compound, space group, case, theory, remark, weak-field ordinary Hall coefficient at 295 K [×10⁻¹⁰ m³/C]
LuPb₃ intermetallic, No. 221, crystal structure from r2SCAN, r2SCAN + Boltzmann transport with a constant mean free path, this method missed its lab check, 2.45